Within PBEsol, Ag3Ga (Pm-3m) is found to have a calculated energy band gap of 0.00 eV.

As2F2O6Zr (P-3m1) was studied in r²SCAN+D3(BJ), where its calculated energy band gap equals 4.43 eV.

Within BLYP+U, MnAl2TiO6 (R3) (remark: not the ground state) is found to have a calculated energy band gap of 2.54 eV.

Within SCAN0, Pb2S3TeZn2 (Amm2) (pressurized to 1 GPa) is found to have a calculated energy band gap of 1.60 eV.